We ran DFT (r2SCAN) on SrAu4Sn (space group C2/m) and found that its plasma frequency is 3.76 eV, its vF,rms is 5.71 ×10⁵ m/s, its ρ0λ product is 21.2 ×10⁻¹⁶ Ω m², its plasma frequency along the direction where it is lowest is 3.69 eV, its largest intraband plasma frequency is 3.83 eV and its ρ0λ along the best axis is 20.4 ×10⁻¹⁶ Ω m².
We ran DFT (r2SCAN) on Ag2AsS3 (space group Imm2) and found that its volume per atom is 22.6 Å^3/atom.
We ran DFT (r2SCAN) on MgCr2V2S8 (space group Imm2) and found that its bulk modulus B is 66 GPa.
We ran r²SCAN+U on MnTaVO6 (space group P-31c) and found that its volume per atom is 11.1 Å^3/atom.
When Mg2Pd3Cu (space group P-3m1) is calculated with DFT (r2SCAN), the electron occupation of the 4d subshell per palladium atom is 9.6, the centre of gravity of the occupied Pd 4d states with respect to the Fermi energy is -3.30 eV, the electron occupation of the 3d subshell per copper atom is 9.8 and the centre of gravity of the occupied Cu 3d states with respect to the Fermi energy is -2.42 eV.
When MnOF (space group P41212) is calculated with r²SCAN+U, the on-site magnetic moment m_Mn is 3.41 Bohr magnetons, the on-site magnetic moment m_O is -0.05 Bohr magnetons and the on-site magnetic moment m_F is 0.07 Bohr magnetons.
When Ca4Al6CrO16 (space group I-4) is calculated with r²SCAN+SOC, the spin-splitting energy ΔE (VB) is 0.00 meV and the CB spin splitting is 0.00 meV.
We ran r²SCAN+rVV10 on Li2Pd(OH)6 (space group P-3) and found that its in-plane (ab) hole effective mass is 5.3 m₀ and its mh* along c is 2.1 m₀.
We ran DFT (r2SCAN) on HfPd4Al5 (space group P4/mmm) and found that its volume per atom is 15.1 Å^3/atom.
We ran DFT (r2SCAN) on CaCoN (space group P42/mmc) and found that its ⟨μ_spin(Co)⟩ including induced moments is 1.37 Bohr magnetons.
We ran DFT (r2SCAN) on Y6Rh5Ag (space group Immm) and found that its Vzz(Ag) is -0.61 ×10²¹ V/m² and its asymmetry parameter η of the Ag EFG tensor is 0.19.
When Y2MnSi2 (space group C2/m) is calculated with DFT (r2SCAN), the average Bader volume per Y atom is 16.6 Å³, the average Bader volume per Mn atom is 16.6 Å³ and the average Bader volume per Si atom is 25.6 Å³.